Formula; Space group; Method; Volume per atom [Å³/atom]
KLiCdS2; I-4m2; DFT (r2SCAN); 23.4